Simulation summary

r²SCAN predicts that Pt at the coincidence boundary between Mo (001) and TiN (001) (most stable site, one solute atom per 0.79 nm², matched at 8:9 surface cells, rotated by 45°, TiN strained by -0.7% and -0.7%) (remark: an idealized interface, with no sites tried inside the TiN) has a distance from the Pt solute to the nearest Ti atom of 2.50 Å, a distance from the Pt solute to the nearest Mo atom of 2.69 Å, a distance from the Pt solute to the nearest N atom of 3.38 Å, a Bader charge on the Pt solute atom of -1.48 e and a site volume of the Pt solute from Voronoi tessellation of 15.7 Å^3.